Within r²SCAN, TaVO5 [#62] is found to have a compression modulus of 124 GPa.
Within r²SCAN+rVV10, Mg2SnSiP4 [#82] is found to have a ΔH_f of -0.46 eV per atom.
Within r²SCAN, Ag7PbCr8Hf8S32 [#42] (remark: the magnetic order is undecided) is found to have a net magnetization of 0.44 μB/atom.
Within r²SCAN, Ti6Rh7Al16 [Fm-3m] (remark: the magnetic order is undecided) is found to have a largest atom-resolved magnetic moment of 0.08 Bohr magnetons, a saturation magnetisation μ_0M_s of 0.02 T, a Fermi-level spin polarization magnitude of 8 % and an energy of the lowest non-ferromagnetic order relative to the ferromagnetic state of 0.0 meV per magnetic atom.
Within r²SCAN, interstitial H in Mg3PuN4 [P2/c] is found to have a binding energy of a single interstitial H atom of 0.10 eV, a volume change on inserting one H atom of 5.6 Å^3 and a net cell magnetic moment change ΔM for one added H atom of 1 Bohr magnetons.
Within r²SCAN, Ca2SnSe4 [#62] is found to have a net magnetization of 0.00 μB/atom.
Within r²SCAN, ZrNbSi [#62] is found to have a V/N of 18.1 Å3/atom.
Ti3Ni7 [#12] was studied in OFR2, where its D_calc equals 7.88 g/cm³ and its electronic DOS g(E_F) equals 0.57 per eV per atom.